r2SCAN predicts that the AlCr₄Se₈(100) surface [#216] (2 Se termination above Cr₂Se₂) has a tensile surface stress τ averaged over in-plane directions of 0.9 N/m.
r2SCAN predicts that the Rb₂In₃(102) surface [#139] (RbIn₂ termination above Rb₂In₂) has a tensile surface stress τ averaged over in-plane directions of 0.1 N/m.
r2SCAN predicts that the (10-10) surface of Mg2In [P-62m] (ending in Mg over In, Mg and Mg2In) has a tensile surface stress τ averaged over in-plane directions of 1.6 N/m.
r2SCAN predicts that the PrNi₂P₂(103) surface [#139] (Ni termination above P) has a tensile surface stress τ averaged over in-plane directions of 1.2 N/m.
r2SCAN predicts that the BaZnAsF(102) surface [#129] (ZnF termination above BaAs) has a tensile surface stress τ averaged over in-plane directions of 0.8 N/m.
r2SCAN+rVV10 predicts that the Ca₁₀Bi₄O₃(103) surface [#139] (a half layer of Ca termination above CaO) has a tensile surface stress τ averaged over in-plane directions of 1.0 N/m.
r2SCAN predicts that the (111) surface of C15 CaPd2 [Fd-3m] (ending in half a plane of Pd over Ca) has a tensile surface stress τ averaged over in-plane directions of 2.0 N/m.
r2SCAN gives the BiAlS₂(100) surface [#15] (a half layer of Bi termination above S) a tensile surface stress τ averaged over in-plane directions of 0.3 N/m.
r2SCAN+rVV10 predicts that the La₆PS₅(10-1) surface [#12] (La₆PS₅ termination above La₆PS₅) has a tensile surface stress τ averaged over in-plane directions of 1.2 N/m.
r2SCAN gives the (101) surface of CeZn3 [Pnma] (ending in Zn over Ce) a tensile surface stress τ averaged over in-plane directions of 0.6 N/m.
r2SCAN predicts that the (0001) surface of Nb2PtGa3 [P63/mmc] (ending in half a plane of Ga over Nb) has a tensile surface stress τ averaged over in-plane directions of 2.8 N/m.
r2SCAN+rVV10 predicts that the C₂₀H₂₆O₁₆Zn₂(1-10) surface [#2] (O (out of ZnC₃HO₂) termination above H, C, O, ZnC₃HO (out of ZnC₃HO₂) and CO) has a tensile surface stress τ averaged over in-plane directions of -0.1 N/m.
r2SCAN predicts that the Rh₅B₄(10-10) surface [#194] (a half layer of Rh termination above Rh₃B₄) has a tensile surface stress τ averaged over in-plane directions of 4.6 N/m.
r2SCAN+rVV10 gives the Th3P4-type La₃Se₄(110) surface (a half layer of Se termination above La) a tensile surface stress τ averaged over in-plane directions of 1.0 N/m.
r2SCAN predicts that the Dy₃GaS₆(110) surface [#36] (S termination above Dy) (remark: 4f levels left out) has a tensile surface stress τ averaged over in-plane directions of 0.5 N/m.
r2SCAN predicts that the (100) surface of NiTi2S4 [C2/m] (ending in half a plane of Ni over 2 S) has a tensile surface stress τ averaged over in-plane directions of -0.9 N/m.
r2SCAN predicts that the (001) surface of SrCa2Ag [Cmcm] (ending in Ca over SrAg) has a tensile surface stress τ averaged over in-plane directions of 0.6 N/m.
r2SCAN gives the MgTaIr₂(101) surface [#139] (a half layer of Mg termination above Ir) a tensile surface stress τ averaged over in-plane directions of 3.0 N/m.
r2SCAN gives the (001) surface of Gd2Mo2C3 [C2/m] (ending in Mo over C) a tensile surface stress τ averaged over in-plane directions of 1.2 N/m.
r2SCAN+rVV10 gives the SrAg₂SiSe₄(001) surface [#23] (Ag termination above 2 Se) a tensile surface stress τ averaged over in-plane directions of 1.4 N/m.
r2SCAN gives the (101) surface of CuZn2AlS4 [I-42m] (ending in half a plane of Cu over S) a tensile surface stress τ averaged over in-plane directions of -0.3 N/m.
r2SCAN gives the BaPtAs₂(010) surface [#63] (As termination above Ba) a tensile surface stress τ averaged over in-plane directions of 0.7 N/m.
r2SCAN gives the CrCoSi(100) surface [#62] (Cr termination above Co) a tensile surface stress τ averaged over in-plane directions of -0.8 N/m.
r2SCAN gives the Ta₃Pd₂(001) surface [#139] (Pd termination above Ta) a tensile surface stress τ averaged over in-plane directions of 2.2 N/m.